First-principles data

Σ25 (710)[001] symmetric tilt grain boundary in bcc Mo by PBEsol + Landauer transport (remark: the same calculation in r2SCAN missed its lab check) → RA product 0.440 fΩ m², mean probability of electron backscattering at the interface 35.9 %, Landauer conductance per unit cross-sectional area 0.8157 ×10¹⁵ S/m²
fcc Cu(111) / bcc W(110) junction, layers listed bottom to top, 9:7 commensurate supercell, up to 1.3% strain, close-packed directions misaligned by 7° between successive crystals by PBEsol + Landauer transport (remark: the same calculation in r2SCAN missed its lab check; an idealized interface) → RA product 2.52 fΩ m², average reflection probability R for electrons incident from the lower Cu side 74.6 %, electron reflection coefficient R (mean), top W side incidence 68.2 %, Landauer conductance per unit cross-sectional area 0.2829 ×10¹⁵ S/m²
Σ29 (730)[001] symmetric tilt grain boundary in fcc Al by LAK + Landauer transport (remark: the same calculation in r2SCAN missed its lab check) → RA product 0.411 fΩ m², mean probability of electron backscattering at the interface 36.5 %, Landauer conductance per unit cross-sectional area 0.8869 ×10¹⁵ S/m²
symmetric tilt grain boundary in hcp Ru with tilt axis [1-210] and grain boundary plane (30-32) by PBEsol + Landauer transport (remark: the same calculation in r2SCAN missed its lab check) → RA product 0.689 fΩ m², mean probability of electron backscattering at the interface 51.4 %, Landauer conductance per unit cross-sectional area 0.7466 ×10¹⁵ S/m²